DFT results

HfTi<sub>7</sub>Si<sub>8</sub> (Pm), -0.8% uniaxial strain along [100] by PET-MAD-S 1.6 (machine-learned potential) => volume 15 Å³ per atom
tetragonal CrB, +6.75% shear strain between [110] and [001] by PBEsol => density of states within about 0.2 eV of the Fermi level 0.546 states/eV per atom, energy relative to the unstrained cell 28.03 meV/atom, shear stress 16.30 GPa